formula, symmetry, system, theory, surface energy [J m-2]
SrMgAg2Ga2(10-10), P-3m1, 11.6 Å thick film, PET-OMat-S (machine-learned potential), 0.86